Calculated properties

orthorhombic strontium hafnate (1 0 0) surface (Pnma), d_slab = 8.6 Å / DFT-LDA (remark: doubtful: it includes the strain energy of another functional's geometry) / surface energy 1.7 J/m2
KSrCO3F (P-6m2), (11-20) surface, 13.1 Å film / r2SCAN+D3(BJ)-ATM / EA 1.5 eV
NaCl (sodium chloride), neutral vacant chlorine site, periodic cell with 32 atoms / AM05 / total spin magnetic moment of the cell 1 μB / maximum local spin moment 0.013 μB
TiGaCl6, two-dimensional structure / GGA-PBE / ionisation energy 5.4 eV
TiTaSi4 (0 0 1) surface (P2/c), d_slab = 4.1 Å / GGA-PBEsol / mean NN distance 2.444 angstrom / film thickness (nucleus to nucleus) 3.035 angstrom / shortest interatomic distance 2.381 angstrom
Y2TaNbO8 (P2) / r2SCAN meta-GGA (remark: doubtful: it includes the strain energy of another functional's geometry) / E_form -3.5 eV per atom
ordered WS1.5Se0.5 (P2/m), two-dimensional structure, 1 monolayer / DFT-LDA (remark: doubtful) / electron effective mass m* 0.43 m_e
TlNaF2 (R-3m), zinc incorporated on the sodium sublattice, substitution level 1/7 / GGA-PBEsol (remark: doubtful) / substitution energy E_sub 2.0 eV
ordered NbWSe2.5Te1.5 (P3m1), iodine incorporated on the tellurium sublattice (site 1 of 3), substitution level 1/9 / DFT-LDA (remark: doubtful: the average over energy may be far from the value at the Fermi level itself, and can even change the other way) / density of states within about 0.4 eV of the Fermi energy 0.461 states/eV per atom
HfSnS4 (Imma), (110) surface, 5.2 Å film / PBE0@PBE / calculated band-gap energy 3.0 eV
NaZnSb (sodium zinc antimonide) (P4/nmm), (1 0 0) facet, d_slab = 6.6 Å / r2SCAN meta-GGA / surface energy 0.4 J/m2
Li2PbGeS4 (1 0 0) surface (I-42m), d_slab = 6.5 Å / HSE06@PBE / EA 4.1 eV
MnP-type platinum silicide, neutral vacant silicon site, in the silicon-rich limit, using a cell of 32 atoms / DFT-LDA (remark: doubtful: it includes the strain energy of another functional's geometry) / energy of formation 1.3 eV
Fe2Co5, (100)-cut slab, ~8 Å thick ({310} of the parent cubic lattice), outermost Fe replaced by Ti / RPBE (remark: doubtful) / magnetic moment 1.3 Bohr magnetons per atom
ZrAl3, (100) film, about 8 Å thick, with Ag for the outermost Al / GGA-PBE / electron work function 4.0 eV
TiBr4 (C2/c) / r2SCAN meta-GGA (remark: doubtful: it includes the strain energy of another functional's geometry) / E_form -1.5 eV per atom; vs experimental value: TiBr4 (Pa-3): formation enthalpy = -618 kJ/mol (298.15 K)
Y2Sc3N5 (0 1 0) surface (Immm), d_slab = 9.3 Å / GGA-PBEsol / mean NN distance 2.220 angstrom / film thickness (nucleus to nucleus) 7.131 angstrom / shortest interatomic distance 2.148 angstrom
InGa2P3 (10-10) surface (P63mc), d_slab = 6.8 Å / HSE06@PBE / EA 3.6 eV
ordered Ti0.5Zr0.5O2 (P4/nbm) / mBJ / electron effective mass m* 4.09 m_e
Si2CGe (P3m1), boron incorporated on the carbon sublattice (site 2 of 2), substitution level 1/8 / r2SCAN meta-GGA / substitution energy E_sub -1.0 eV
CdZrCSe (11-20) surface (P3m1), d_slab = 6.0 Å / GGA-PBE / mean NN distance 2.201 angstrom / film thickness (nucleus to nucleus) 4.741 angstrom / shortest interatomic distance 1.925 angstrom
H5As3O10 (triarsenic acid) (P-1) / r2SCAN+D4 / electron effective mass m* 0.55 m_e
ThPd (Pnma) / rVV10 (remark: doubtful: it includes the strain energy of another functional's geometry) / E_form -0.8 eV per atom
NaCu7O4 (C2/m), fluorine incorporated on the oxygen sublattice (4-fold site), substitution level 1/8 / r2SCAN meta-GGA (remark: doubtful) / total spin magnetic moment of the cell 0.959 μB